Simulation summary

Task: estimate the HSE06 result for ScNiAs [F-43m].
Answer: calculated electronic band gap 0.72 eV

Task: estimate the PBEsol result for KNaB2O4 [R3].
Answer: net spin moment 0.00 μB/atom